First-principles data

Q: What does r²SCAN give for orthorhombic BaAgIn₂ in Cmcm, #63?
A: The average volume per atom is 29.4 Å3/atom.

Task: estimate the r²SCAN result for triclinic Ag₃Zn₂Al₂ in P-1, #2.
Answer: average volume per atom 15.9 Å3/atom

Q: What does r2SCAN+rVV10 give for KNiNpSe3 in P21/m?
A: The average volume per atom is 27.4 Å3/atom.

Task: estimate the r²SCAN result for orthorhombic ordered Sr₀.₅Ca₁.₅Si in Pmc2₁, #26.
Answer: average volume per atom 29.0 Å3/atom

Q: What does r2SCAN+rVV10 give for rhombohedral CaCd₂Cl₆ in R3, #146?
A: The average volume per atom is 25.8 Å3/atom.

Q: What does r²SCAN give for rhombohedral Ca₂InRh₃O₈ in R3m, #160?
A: The average volume per atom is 12.8 Å3/atom.

Task: estimate the r2SCAN+U+rVV10 result for tetragonal VBr₄ in P-42m, #111.
Answer: average volume per atom 33.5 Å3/atom

Q: What does r²SCAN give for MgRu2O6 in P-31m?
A: The average volume per atom is 10.9 Å3/atom.